First-principles data

V2Mo3Cr4 (space group P-3m1), (10-10) surface, 3.6 Å film | HSEsol (remark: doubtful: it includes the strain energy of another functional's geometry) | surface energy σ: 3.5 J m⁻²